Simulation summary

compound  case  theory  remark  quadrupole coupling C_Q of ¹⁷O [MHz]  field-gradient asymmetry η
a-InGaZnO4 at a low density of 5.53 g/cm³  O atom (bonded to 1 In, 1 Ga and 1 Zn; 3.68 Å from the defect) at interstitial H (charge -1; as a hydroxyl; nearest metals Zn at 2.4 Å, Zn at 2.6 Å, In at 2.8 Å, Zn at 3.2 Å and In at 3.3 Å)  r2SCAN  such values missed their lab check; a learned potential made the glass; metals trap two of the electrons, and in HSE06 such forms are almost never as stable as charge +1; the sign means little, as η is near 1  -4.82  0.96